Simulation summary

- hydrolytic cleavage of the scandium–oxygen bond of the Sc2O3 model compound Sc(OH)2(H2O)-OSc(OH)2(H2O) by H3O⁺ in aqueous acid, 3 additional explicit water molecules, 1 M etchant, hydrolysis: PBE0-D3(BJ)/SMD//B3LYP-D4 (remark: this method missed its lab check; the change with temperature is unreliable; the metal has fewer neighbors than in many solids, so may react far more easily than its film; the metal may hold too few waters; ωB97M-V's barriers on metals are below measured ones; forms with a further bridge, which can be much lower, were left out) common logarithm of the transition-state theory (TST) rate per bond per second in 1 molar etchant at 80 °C 4.6, common logarithm of the transition-state theory (TST) rate per bond per second in 1 molar etchant at 160 °C 5.6
- the gas-phase reaction SiF3(OiPr) → SiF3 + OiPr: a collision-limit estimate on ωB97M(2)//PBE0-D3(BJ) (remark: not checked against measurements) log10 of an upper bound on the high-pressure rate constant in s⁻¹ at 200 °C -39.6, log10 of an upper bound on the high-pressure rate constant in s⁻¹ at 300 °C -29.3, log10 of an upper bound on the high-pressure rate constant in s⁻¹ at 400 °C -22.1
- clean (110)-oriented RuAl surface, surface Ru atom (bonded to H, 6 Al and 4 Ru; 0.1 Å above the adsorbate-free surface's top heavy atom) beside reacted SiH2(NMe2)2 (split into C4H12N2Si (on Al and Ru) and 2 × H (on Ru)), coverage = 1.00/nm2: PBEsol ΔSCF on r2SCAN+rVV10 geometries (remark: its lab check passed, but had no case like this; its calibration, in a metal, may not carry over; other products may be lower) Ru 3d5/2 XPS peak position on a Fermi-referenced binding-energy scale calibrated with one measured line 278.61 eV
- SiO2(101) (α-cristobalite, single SiOH: 4.9 nm⁻²), Hf atom (in C7H20HfN3; bonded to 3 N, and to 2 O of the surface) of the adsorbed product of the step O-Hf(NEtMe)3* + MeNH2 → O-Hf(NHMe)(NEtMe)2* + HNEtMe (earlier: Hf(NEtMe)4 binds at O-H and loses NEtMe as HNEtMe), coverage = 0.61/nm2: r2SCAN ΔSCF on r2SCAN+rVV10 geometries (remark: not checked against measurements; the product may have lower forms; less sure for a transition metal in a compound) Hf 4f7/2 core-level shift with respect to Hf bound to 4 N in gas-phase TEMAH 0.84 eV, initial-state part of the Hf 4f7/2 shift (relative to Hf bonded to 4 N in gaseous Hf(NEtMe)4) 1.19 eV, final-state (screening) part of the Hf 4f7/2 shift (relative to Hf bonded to 4 N in gaseous Hf(NEtMe)4) -0.35 eV
- clean α-Al2O3(0001), Si atom (bonded to 4 Cl) of intact adsorbed SiCl4, coverage = 0.73/nm2: r2SCAN on r2SCAN+rVV10 geometries (remark: at best metastable, as a reacted form is lower) atoms-in-molecules (AIM) charge on Si in the ground state 2.90 e, final-state Bader charge of Si, including the core-hole charge 2.31 e, adsorbate Bader electron gain in the core-hole state (overstates charge transfer) 0.15
- β-Si3N4, Fe at an interstitial site (Fe_i), charge -2, spin 1, about Cs symmetry, nucleus: Fe with 4 Si at 2.29 to 2.42 Å and 3 N at 2.37 to 2.45 Å, part of the defect and with the most spin: DD-PBE0 on HSE06 geometries net unpaired spin inside the atomic Voronoi polyhedron 2.427 electrons
- amorphous InGaZnO4, Zn atom (neighbours O at 1.94, 1.98 and 2.06 Å; H at 1.72 and 1.74 Å; nearest metal Zn at 2.71 Å; 1.72 Å from the defect) at an O vacancy holding two H (charge +1; as two H on metals; the missing O was bonded to 1 Ga and 3 Zn; nearest metals Zn at 1.8 Å, Zn at 1.9 Å, Zn at 2.6 Å, Ga at 3.1 Å and In at 3.4 Å): DFT-r2SCAN (remark: a learned potential made the glass; the structure isn't a minimum in HSE06; the isotropic part lacks core polarization; this form is never the stable one in HSE06) ⁶⁷Zn isotropic hf coupling -50.5 MHz, smallest-magnitude ⁶⁷Zn A-tensor principal component -31.8 MHz, ⁶⁷Zn HFC tensor principal value of intermediate magnitude -56.7 MHz, principal value of A(⁶⁷Zn) with the largest magnitude -63.2 MHz
- bond scission of adsorbed CH3NC that gives CH2NC* and H* on copper (111): harmonic transition-state theory on optB88-vdW//rev-vdW-DF2 (remark: the same calculation in rev-vdW-DF2 missed its lab check on barriers) log10 of the rate constant of the forward reaction in s⁻¹ at 200 °C -1.9, log10 of the rate constant of the forward reaction in s⁻¹ at 300 °C 0.6, log10 of the rate constant of the forward reaction in s⁻¹ at 400 °C 2.3, log10 k_b (s⁻¹ per site, unit coverages) at 300 °C 7.5
- dissociative electron attachment to gas-phase AuO yielding O⁻ and Au: r2SCAN-D4//ωB97X-D3(BJ) (remark: not checked against measurements; includes a large, rough spin-orbit shift) thermochemical threshold E_th(0 K) 1.17 eV
- amorphous indium gallium zinc oxide with an atomic ratio of In:Ga:Zn = 1:1:4, O atom (of a hydroxyl; neighbours Zn at 1.96 Å (which has 4 O), Zn at 2.01 Å (4 O), In at 2.36 Å (5 O); H at 0.980 Å; 0.98 Å from the defect) at interstitial H (charge +1; as a hydroxyl; nearest metals Zn at 2.3 Å, Zn at 2.4 Å, Zn at 2.5 Å, Zn at 2.6 Å and In at 2.7 Å): LAK on r2SCAN geometries (remark: such values missed their lab check; a learned potential made the glass) C_Q(¹⁷O) -5.55 MHz, electric field gradient asymmetry parameter 0.12
- free-standing (112) slab of tetragonal (P42/nmc) Hf0.5Zr0.5O2 with 6 cation layers, hkl relative to a 3.6 Å × 3.6 Å × 5.2 Å cell, alternating Hf and Zr cation planes, unpassivated: HSE06 on r2SCAN+rVV10 geometries (remark: not checked against measurements; the film left that phase as it relaxed, and what it became depends on the search; the k-mesh can miss a band edge) average ionization potential of the two surfaces 6.55 eV, electron affinity averaged over both surfaces 1.42 eV, theoretical energy band gap (counting any surface states) 5.1 eV
- amorphous indium gallium zinc oxide with an atomic ratio of In:Ga:Zn = 5:1:6, O atom (bonded to 3 In and 1 Zn; 3.74 Å from the defect) at an O vacancy holding two H (charge 0; as two H on metals; the missing O was bonded to 1 In and 3 Zn; nearest metals Zn at 1.9 Å, Zn at 1.9 Å, In at 2.1 Å, Zn at 2.2 Å and In at 3.6 Å): DFT-r2SCAN (remark: such values missed their lab check; a learned potential made the glass; the sign means little, as η is near 1) C_Q(¹⁷O) -1.73 MHz, electric field gradient asymmetry parameter 0.97